Simulation summary

crystal & case & method & remark & alloy formation energy referenced to the corresponding InI and TlI sheets [meV/atom] \\
\hline
TlInI2 & sheet & GGA-PBEsol & doubtful: it includes the strain energy of another functional's geometry & 0.833 \\
TlIn$_2$I$_3$ & isolated sheet & r²SCAN & doubtful: it includes the strain energy of another functional's geometry & 0.874 \\